ωB97M-V//ωB97X-D3(BJ) predicts that gaseous MgFCl (name: chlorofluoromagnesium) has a proportion of Mg 3s character in the extra electron's orbital in the optimised anion structure of 63 %, a proportion of Cl 3p character in the extra electron's orbital in the optimised anion structure of 6 %, a weight of the relaxed anion's excess-electron orbital outside the span of the occupied free-atom shells of 26 % and a root-mean-square radius of the excess electron's orbital at the optimized anion geometry of 2.4 Å. scalar-relativistic LDA gives an isolated pair of neutral Tc and In atoms (lowest electronic state found, classical scattering by the repulsive part of the potential, by centre-of-mass energy) (remark: not checked against measurements) a momentum-transfer cross section at 100 eV of 5.13 Å², a momentum-transfer cross section at 300 eV of 3.26 Å², a momentum-transfer cross section at 1000 eV of 1.85 Å² and a momentum-transfer cross section at 3000 eV of 1.01 Å². scalar-relativistic r2SCAN gives the C–Pt pair (neutral atoms, isolated) (lowest-energy electronic solution found, vs. two non-interacting atoms) (remark: not checked against measurements) an interatomic potential energy U(r) at r = 0.2 Å of 7374.5 eV, an interatomic potential energy U(r) at r = 0.25 Å of 4534.7 eV, an interatomic potential energy U(r) at r = 0.3 Å of 2966.2 eV, an interatomic potential energy U(r) at r = 0.35 Å of 1999.3 eV, an interatomic potential energy U(r) at r = 0.4 Å of 1385.6 eV and an interatomic potential energy U(r) at r = 0.45 Å of 988.6 eV. a collision-limit estimate on r2SCAN-D4//PBE0-D3(BJ) with Lindemann falloff gives the gas-phase reaction Pt(CH3)2(CO)2 → Pt(CH3)(CO)2 + CH3 (remark: not checked against measurements) a log10 of the upper-bound rate coefficient in s⁻¹ (300 °C, 100 Pa N2 buffer gas) of -4.0. r2SCAN-D4//ωB97X-D3(BJ) gives gaseous InMe2(AsH3) (name: (arsine)dimethylindium) (remark: not checked against measurements) a vertical IP of 6.24 eV, an IE_ad of 5.38 eV, a vertical EA of 0.59 eV, an adiabatic electron affinity (AEA) of 1.14 eV and a negative-ion vertical detachment energy of 1.52 eV. transition-state theory on rev-vdW-DF2//r2SCAN+rVV10 gives the reaction HfCpCl3 → C5H4Cl3Hf* + H* (by C-H scission, with the H going to the surface's N; HfCpCl3 = trichloro(cyclopentadienyl)hafnium) on bare TiN(100) (1.16 nm² cell, gas at 10 Pa) (remark: this method missed its lab check on sticking probabilities; the product can fall back, so it assumes a further step that takes 1 s; with estimated vibrations) a log10 of net reaction events per site per second at 150 °C, disregarding competing reactions of -10.6, a log10 of net reaction events per site per second at 250 °C, disregarding competing reactions of -8.4, a log10 of net reaction events per site per second at 350 °C, disregarding competing reactions of -6.9 and a log10 of net reaction events per site per second at 450 °C, disregarding competing reactions of -6.4. r2SCAN+rVV10 gives one aluminum atom on an unsupported 1H-phase WSe2 monolayer with one selenium vacancy on the upper side (at its adsorption site for approach from above) an Al Bader charge of 0.92 e, a Hirshfeld magnetic moment of Al of 0.88 μ_B, a total spin moment M_tot of 3 μ_B and a shortest Al-W distance of 2.72 Å. GGA-PBEsol predicts that monoclinic zirconia (P21/c, monoclinic) (3-fold O lattice site) has a smallest eigenvalue of the on-site force-constant matrix of O of 4.2 eV/Å², an on-site force constant of O along the intermediate principal axis of 12.8 eV/Å² and a maximum principal value of the onsite force-constant tensor Φ_ii of the oxygen atom of 23.3 eV/Å². optB88-vdW//rev-vdW-DF2 gives the SiHF3* → SiF3* + H* step on the Ni-terminated δ-Ni2Si(100) slab (axes b < a < c) (remark: not checked against measurements) a reaction energy for separately adsorbed reactants and products of -0.09 eV. r²SCAN gives diffusion of the Ga_Si-Vac_Si complex in silicon-I (path: the lowest for long-range travel, charge 0) (remark: this method missed its lab check) a lowest principal value of the elastic dipole difference, saddle point minus orientation-averaged ground state (positive = expansive) of -16.9 eV, an intermediate principal value of the saddle-point elastic dipole tensor relative to the orientation-averaged ground state (positive = expansive) of -8.0 eV and a maximum eigenvalue of the elastic dipole difference P_saddle − ⟨P_gs⟩, with ⟨ ⟩ the average over orientations (positive = expansive) of 1.9 eV. r2SCAN+rVV10 predicts that the 180° domain wall on the (31-40) plane in wurtzite MgS (IDB* with kinks 3.5 u.c. apart, migration step = shift of the existing kinks, -3% biaxial strain ⊥ c) (remark: not checked against measurements; small changes of the gap are unreliable) has a computed bandgap (of a single domain, on the supercell's k-mesh) of 4.21 eV, a computed bandgap (with the walls, on the supercell's k-mesh) of 4.26 eV, a valence-band edge shift with respect to the single domain of -0.02 eV and an E_c − E_c(single domain) of 0.03 eV. HSE06 predicts that tetragonal P42/nmc ZrO2 co-doped with Gd on 6.25% of cation sites and F on 3.12% of anion sites (σ = 0, single SQS configuration, Zr30Gd2O62F2) (remark: not checked against measurements) has a smallest pseudocubic lattice constant of 5.103 Å, an intermediate pseudo-cubic cell parameter of 5.110 Å and a longest pseudocubic lattice constant of 5.221 Å.